DFT results

Task: estimate the r2SCAN result for a Hf_Sc center in ScRuGa5 in P4/mmm (1/4 substitution).
Answer: substitution energy 0.5 eV

Task: estimate the vdW-DF2 result for a Fe_Sn center (site 2 of 4) in HfSn4S2Se8 in P3m1 (1/12 substitution) (remark: doubtful: the moment doesn't fit the electron count, so bands are partly filled on this k-mesh).
Answer: net spin moment of the cell 1.879 μB and largest spin moment on one atom 1.890 μB